DFT results

We ran r²SCAN on tetragonal ThTcCoSi2 (I-4m2, no. 119) and found that its net magnetic moment μ is 0.00 μB per atom.

We ran r2SCAN+rVV10 on monoclinic LaReO4(CO3) (P2_1/c, no. 14) and found that its net magnetic moment μ is 0.00 μB per atom.

We ran HSE on rhombohedral Ho3As5O12 (R3, no. 146) (remark: 4f moments left out) and found that its net magnetic moment μ is 0.00 μB per atom.

When La4Mg3O9 (Cmc21) is calculated with HSE, the net magnetic moment μ is 0.00 μB per atom.

When monoclinic TaWN2 (C2/m, no. 12) is calculated with r²SCAN, the net magnetic moment μ is 0.00 μB per atom.

When Bi2O2Te (I4/mmm) is calculated with r2SCAN+rVV10, the net magnetic moment μ is 0.00 μB per atom.

When rhombohedral CsTi2(PO4)3 (R-3c, no. 167) is calculated with HSE, the net magnetic moment μ is 0.00 μB per atom.

When monoclinic RbTi10Nb5Tl2PbSn4 (C2/m, no. 12) is calculated with r²SCAN, the net magnetic moment μ is 0.00 μB per atom.